1. β-Ga₂O₃:Se (C2/m) with [Se] = 1.6×10²¹ cm⁻³ (4.17% of the Ga sites), periodic array of neutral dopants, site beside 4 O, at the undoped r2SCAN lattice, site symmetry m, no spin-orbit coupling: TASK on r2SCAN geometries (remark: not checked against measurements; another form is close in energy, and other methods may prefer it) computed mean energy of the second-lowest majority-spin impurity band in the gap above the valence band edge 1.99 eV, computed second-lowest majority-spin gap impurity band minimum relative to the VBM 1.95 eV, computed top of the second-lowest majority-spin impurity band in the gap above the valence band edge 2.02 eV, filling of the second-lowest majority-spin impurity band in the gap 100 %, fraction of the second-lowest majority-spin impurity band in the gap localized on Se 47 %, projection of the second-lowest majority-spin in-gap impurity band onto the atoms adjacent to Se 39 %